{"formula": "amorphous oxide with a metal composition of In:Ga:Zn = 1:3:2", "case": "Zn atom (with a share of the trapped electrons; neighbours O at 1.92, 2.04 and 2.10 Å; nearest metal In at 2.52 Å; 4.68 Å from the defect) at an O vacancy holding one H (charge -1; as H on metal; the missing O was bonded to 1 In, 1 Ga and 2 Zn; nearest metals Ga at 1.5 Å, Zn at 1.9 Å, Zn at 2.6 Å, In at 2.7 Å and Ga at 3.6 Å)", "xc": "r2SCAN", "remark": "a learned potential made the glass; it may ionize in a larger cell; metals trap two of the electrons, and in HSE06 such forms are almost never as stable as charge +1", "change in s-orbital occupation in the atomic sphere relative to the same atom in the defect-free structure": 0.09}
{"formula": "the reaction SiH3CH3* → CH3* + SiH3* on Si/Ti-terminated Ti5Si3(0001)", "xc": "harmonic transition-state theory on optB88-vdW//rev-vdW-DF2", "remark": "the same calculation in rev-vdW-DF2 missed its lab check on barriers; the program warned about an electronic state; it probably has a faster way to split", "log10 kf(200 °C) in s⁻¹": 1.5, "log10 kf(300 °C) in s⁻¹": 3.6, "log10 kf(400 °C) in s⁻¹": 5.0, "log10 of the reverse rate constant in s⁻¹ at 300 °C, per site at unit coverages": -1.2, "base-10 logarithm of the reactive sticking coefficient at 300 °C": 0.0}
{"formula": "gas-phase reaction Ga(OtBu)3 + H2O → Ga(OH)(OtBu)2 + tBuOH", "xc": "PBE0-D3(BJ)", "remark": "not checked against measurements; the saddle lies below the separated products; the reactants first form a complex; the barrier from the reactants' complex may be much higher", "enthalpy of activation at 298 K (one step, relative to separated reactants) [kJ/mol]": -39.2, "Eyring activation entropy of one step at 298 K and 1 bar, with separated reactants as reference [J/(mol K)]": -150}
{"formula": "reaction 3 Ir(CH2CHCH2)(CO)3(g) + 10 SiH3Cl(g) → Ir3Si5(s) + 3 CH3CHCH2(g) + 5 SiCl2(g) + 9 CO(g) + 27/2 H2(g)", "xc": "CCSD(T) with measured sublimation enthalpies and rev-vdW-DF2's formation energy of the solid", "ΔH(298 K) of reaction [eV]": 3.38}
{"formula": "single Mo interstitial in borosilicate glass containing four B per 15 Si atoms", "case": "defect charge +2, EF at mid-gap, mean over cells (lowest-energy site in each)", "xc": "HSE06 on r2SCAN geometries", "remark": "not checked against measurements; the glass is a bond-switching model", "solution energy relative to a free Mo atom [eV]": -0.46}
{"formula": "gaseous SbCl2(NiPr2)", "xc": "PBE0-D3(BJ)", "Sb-Cl bond length (central atom to ligand) [Å]": 2.363, "Sb-N bond length (central atom to ligand) [Å]": 1.980, "intrinsic atomic orbital (IAO) charge of the central Sb atom [e]": 1.06, "q_Bader(Sb), central atom [e]": 1.60}
{"formula": "WOCl4 adsorbed on the bare (110) facet of W", "case": "coverage 0.88 per nm², reacted: split into WOCl (on W) and 3 × Cl (on W), 3 W-Cl bonds opened", "xc": "vdW-DF2", "remark": "the same calculation in r2SCAN+rVV10 missed its lab check; other products may be lower", "E_ads for reactive adsorption from the gas phase (negative if exothermic) [eV]": -5.59}
{"formula": "amorphous oxide with a metal composition of In:Ga:Zn = 5:1:6", "case": "Zn atom (bonded to 5 O; to 4 O without the defect; 3.94 Å from the defect) at interstitial H (charge -1; as a hydroxyl; nearest metals Zn at 2.4 Å, Zn at 2.5 Å, In at 2.5 Å, Zn at 2.5 Å and In at 2.9 Å)", "xc": "r2SCAN", "remark": "not checked against measurements; a learned potential made the glass; metals trap two of the electrons, and in HSE06 such forms are almost never as stable as charge +1; includes a lasting rearrangement of the glass; without the cell's charged background, about 0.2 eV higher per unit of positive charge; with the core hole its sign may differ", "Zn 1s binding energy shift in the initial-state approximation, relative to the Zn mean in the pristine film [eV]": -0.10, "initial-state ΔBE(Zn 1s) vs. the same atom without the defect [eV]": -0.33}
{"formula": "Fe_Mo–H_ad defect pair in a free-standing trigonal-prismatic (2H) MoS2 monolayer", "xc": "rev-vdW-DF2", "remark": "such values missed their lab check", "(0/-) acceptor level above the valence band [eV]": 1.43, "(0/-) acceptor level below the conduction band [eV]": 0.30, "vacuum-referenced (0/-1) charge transition level [eV]": -4.73, "(-/2-) double acceptor level above the valence band [eV]": 3.11, "(-/2-) double acceptor level below the conduction band [eV]": -1.39, "vacuum-referenced (-1/-2) charge transition level [eV]": -3.05}
{"formula": "wurtzite AlN co-doped with Mg (16.7% of cation sites) and Ta (8.33% of cation sites)", "case": "(0001) growth plane, -2% biaxial strain, disorder represented by a single quasi-random Al36Mg8Ta4N48 supercell", "xc": "r2SCAN+rVV10", "mean atomic charge of Al from Bader analysis [e]": 2.50, "mean atomic charge of Mg from Bader analysis [e]": 1.69, "mean atomic charge of Ta from Bader analysis [e]": 2.50, "mean atomic charge of N from Bader analysis [e]": -2.36}
{"formula": "near-interface Si dangling bond with two C and one N back-bonds at nitrided SiO2 on 4H-SiC(11-20)", "case": "0.6 Å into the 4H-SiC from interface 1, total charge 0, reaction: Si-H + HF → Si-F + H2", "xc": "RPBE + transition-state theory with a kT/h prefactor", "remark": "one path at one site in one model; the products have a lower arrangement; not checked against measurements", "log10 k_−1 (k_−1 in s⁻¹, reverse step, ZPE-corrected) at 125 °C": -7.2, "log10 k_−1 (k_−1 in s⁻¹, reverse step, ZPE-corrected) at 400 °C": 1.2}
{"formula": "amorphous SiO2 surface with 4.1 OH groups per nm²", "case": "band of the Si-O stretch of OH bonded to Mo and Si (mixed with the motion of the slab's own bonds; one mode per cell) at the reacting site before the step O-H* + O-MoCl4* → (O)2MoCl3* + HCl (earlier: MoCl5 binds at O-H and loses Cl as HCl), simulation cell of 1.5 nm²", "xc": "PBEsol", "remark": "not checked against measurements; one small patch, and a learned potential made the glass; less sure, as it couples to atoms that were held", "IR intensity per cell with the field normal to the surface [km/mol]": 52}
{"formula": "the gas-phase reaction ZrCp(NMe2)3 → ZrCpH(NMe2)2 + MeN=CH2", "xc": "CCSD(T)//PBE0-D3(BJ)", "remark": "not checked against measurements", "single-step enthalpy barrier at 298 K [kJ/mol]": 181.4}
{"formula": "Cl segregated to the coincidence interface between Cu(111) and C-terminated 3C-SiC(-1-1-1)", "case": "lowest-energy site, one solute atom per 0.72 nm², 13:9 surface unit cell match, twist angle 13.9°, SiC strain -1.4% and -1.4%", "xc": "r2SCAN", "remark": "an idealized interface, with no sites tried inside the SiC", "smallest Cl-C spacing around the Cl solute [Å]": 1.80, "Q_Bader(Cl solute) [e]": -0.40, "Voronoi polyhedral volume of the Cl solute atom [Å^3]": 12.7}
{"formula": "Ta/N co-substituted anatase TiO2 with 1 Ta on the Ti sublattice and 1 N on the O sublattice per 16 f.u.", "case": "most favorable arrangement found, cell and ions relaxed, space group Pm, axes referred to ideal anatase, a ≤ b", "xc": "PBEsol", "remark": "the same calculation in r2SCAN+rVV10 missed its lab check", "a-axis soft-mode frequency [1/cm]": 230, "polar soft-mode frequency ωSM along b [1/cm]": 217, "soft TO mode frequency for E ∥ c [1/cm]": 309, "proportion of the ionic dielectric response along a arising from the soft phonon": 0.68, "soft-mode fraction of the ionic dielectric constant along b": 0.29, "soft-mode fraction of the ionic dielectric constant along c": 0.13}
{"formula": "Pca21 La:ZrO2 (6.25% La on the cation sublattice, 1.56% compensating V_O on the O sublattice, dopants filling adjacent (001) cation planes in sequence)", "case": "Zr30La2O63 periodic cell, no epitaxial constraint, relaxed lattice", "xc": "HSE06", "remark": "not checked against measurements", "arithmetic mean of the Voigt and Reuss bulk moduli [GPa]": 191, "shear modulus (Voigt–Reuss–Hill average) [GPa]": 96}
{"formula": "Si(100)-(2×1), with one OH and one H on each dimer, and every OH on the same side of the row", "case": "surface O atom (bonded to H, and to Al of the adsorbate; 0.4 Å below the adsorbate-free surface's top heavy atom) beside reacted AlMe3 (split into C2H7AlO (with OH from the slab, on O) and CH3 (on Si)), coverage 0.85 per nm²", "xc": "HSE06 ΔSCF on r2SCAN+rVV10 geometries", "remark": "its lab check passed, but had no case like this; other products may be lower", "O 1s core ionization energy (relative to the vacuum level of the surface with no adsorbate, calibrated using one experimental peak) [eV]": 535.34}
{"formula": "aqueous conversion of [WO4]²⁻ to [WO2(C3H2O4)(OH)2]²⁻ by uptake of one neutral C3H4O4 molecule", "case": "ligand, in any protonation state: malonate", "xc": "DLPNO-CCSD(T)/CBS//B3LYP-D4 plus ωB97M-V/SMD solvation with no outer waters", "remark": "not checked against measurements, and ωB97M-V/SMD's mean absolute error on binding constants is 8.1 log units", "log K value for the reaction at 25 °C": 7.1}
{"formula": "CH2C on the Ni/Si-terminated (111) surface of NiSi", "xc": "rev-vdW-DF2", "net QTAIM charge on the adsorbate [e]": -2.04, "ΔΦ_ads at an area of 1.16 nm² per adsorbate [eV]": -0.19, "top harmonic vibrational frequency of the adsorbed species [1/cm]": 3005}
{"formula": "reaction Al(iPr-amd)(C2H5)2* → Al(iPr-amd)(C2H5)* + C2H5* on Al-terminated θ-CuAl2(001)", "case": "iPr-amd: N,N'-diisopropylacetamidinate", "xc": "rev-vdW-DF2", "remark": "this method puts whole depositions too far uphill", "ΔE_rxn (species adsorbed separately) [eV]": -0.60}
{"formula": "the gas-phase dissociative ionization e⁻ + ZrCp2Me2 → ZrCpMe2 + Cp⁺ + 2 e⁻", "xc": "ωB97M-V//ωB97X-D3(BJ)", "remark": "not checked against measurements", "thermochemical reaction threshold ΔE(0 K) [eV]": 12.67}
{"formula": "Ge-Ge bond-breaking attack of OH⁻(aq) on the GeH2F-GeH3 cluster model of germanium", "case": "associative attack at 1 molar etchant, with 3 more water molecules included explicitly", "xc": "r2SCAN-D4/SMD//B3LYP-D4", "remark": "this method missed its lab check; ωB97M-V's barriers for Ge and SiGe are far above those from measured etch rates", "Δ‡G at 25 °C (greatest increase from the reactants or any preceding local minimum) [kJ/mol]": 70.8, "per-bond log10 TST rate (rate in s⁻¹) for 1 M etchant at T = 25 °C": 0.4}
{"formula": "c-BN", "case": "Fe on the B site (Fe_B), q = +1", "xc": "r2SCAN + T-matrix", "remark": "not checked against measurements; the defect's scattering is probably a little low; a weak resonance can come from the cell's size", "phonon-scattering resonance frequency f_res [THz]": 7.8}
{"formula": "low-density non-crystalline InGaZnO4 (mass density 5.53 g/cm³)", "case": "In atom (neighbours O at 2.05, 2.09, 2.15 and 2.40 Å; nearest metal Ga at 2.89 Å; 1.83 Å from the defect) at an O vacancy (charge +1; the missing O was bonded to 1 In and 2 Ga; nearest metals Ga at 1.7 Å, In at 1.8 Å, Ga at 2.5 Å, Zn at 3.4 Å and In at 3.4 Å)", "xc": "LAK on r2SCAN geometries", "remark": "not checked against measurements; a learned potential made the glass; the isotropic part lacks core polarization; this form is never the stable one in HSE06", "a_iso(¹¹⁵In) [MHz]": 1130, "¹¹⁵In hyperfine interaction along the principal axis of weakest coupling [MHz]": 1063, "¹¹⁵In A-tensor principal value (middle by absolute value) [MHz]": 1070, "¹¹⁵In A-tensor principal value (largest by absolute value) [MHz]": 1255}